Simulation summary

Formula & Symmetry & Case & Functional & Remark & Result & measured \\
\hline
hexagonal C$_2$SiTi & P6$_3$mc & (11$\bar{2}$0) surface plane, 8.1 Å thick film & PBEsol & - & ionisation energy 4.33 eV & - \\
O3-type CrNaS$_2$ & - & phosphorus on the sulfur site, doped with 7.14% phosphorus & r²SCAN & - & a-axis length 3.592 Å; cell parameter along the c axis 19.16 Å; average bond length at the dopant site (3 nearest neighbors) 2.359 Å; ΔV/V (per-atom volumes) 0.347 % & - \\
trigonal ordered Mg$_{0.5}$Zn$_{0.5}$Se & P3m1 & (11$\bar{2}$0) surface plane, 4.1 Å thick film & PBE0@PBE & - & conduction band minimum below the vacuum level 2.71 eV & - \\
tetragonal HgPb$_4$Pt & I422 & (100) surface plane, 15.1 Å thick film & r²SCAN & - & WF 3.84 eV & - \\
wolframite InO$_4$Ta & - & - & PBE & - & ΔE$_f$ -2.36 eV/atom & - \\
corundum-type In$_2$O$_3$ & R$\bar{3}$c & (0001) surface plane, 9.7 Å thick film & LAK & - & ionisation energy 6.61 eV & In2O3 (Ia-3): ionisation energy 8.15 eV \\
cubic CaMn$_4$Se$_8$Zn & F$\bar{4}$3m & - & MACE-MPA-0 (machine-learned potential) & not the ground state; doubtful: the cell and its end members may not have kept one structure & enthalpy of mixing ΔH$_{mix}$ from the Fd$\bar{3}$m end members ZnMn$_2$Se$_4$ and CaMn$_2$Se$_4$ 23.92 meV/atom & - \\
rock-salt YSb & Fm-3m & (001) surface, 15.3 Å film & PET-OMat-S (machine-learned potential) & - & γ$_{surf}$ 0.52 J/m² & - \\